Calculated properties

Compound & Symmetry & System & Theory & Result \\
\hline
monoclinic LuSc₂Sn₃O₆ & #12 & - & HSE06 & density of states within about 0.4 eV of the Fermi energy 0.106 states/eV per atom; highest Γ-point phonon frequency of the simulation cell 590.5 cm-1; mixing energy relative to ScSnO₂ and LuSnO₂ in the R3̄m structure 3.705 meV per atom \\
monoclinic V₂Ru & #12 & - & PBEsol & density of states within about 0.4 eV of the Fermi energy 0.802 states/eV per atom \\
hexagonal YMgB₄ & #191 & (2,2) superlattice & HISS & density of states within about 0.4 eV of the Fermi energy 0.193 states/eV per atom \\
monoclinic FeIr₃ & #10 & - & LDA & density of states within about 0.4 eV of the Fermi energy 1.066 states/eV per atom; max. atomic spin moment ms 2.602 μB \\
cubic Ni₃AuIn₈ & #221 & - & OFR2 & density of states within about 0.4 eV of the Fermi energy 0.432 states/eV per atom \\
monoclinic niobium(IV) selenide & #12 & - & HLE17 & density of states within about 0.4 eV of the Fermi energy 0.598 states/eV per atom \\
Ga2AlN2P & P3m1 & - & HSE06 & density of states within about 0.4 eV of the Fermi energy 0.036 states/eV per atom \\
monoclinic SrTaP₂O₈ & #12 & -2% (001) biaxial strain & WC & density of states within about 0.4 eV of the Fermi energy 0.393 states/eV per atom \\
orthorhombic cobalt digermanide & #64 & +1.5% (100) biaxial strain & PBEsol & density of states within about 0.4 eV of the Fermi energy 0.467 states/eV per atom; E_strain 5.137 meV per atom; mean in-plane stress σ∥ (positive = tensile) 3.808 GPa \\
monoclinic NbAu₅ & #10 & - & HSE06 & density of states within about 0.4 eV of the Fermi energy 0.548 states/eV per atom \\
tetragonal Ge₂Nb₄GaSiSb₄ & #121 & - & optB88-vdW & density of states within about 0.4 eV of the Fermi energy 0.276 states/eV per atom \\
orthorhombic Ti₃CoIr₂Al₆ & #65 & under an applied pressure of 10 GPa & r²SCAN & density of states within about 0.4 eV of the Fermi energy 0.573 states/eV per atom \\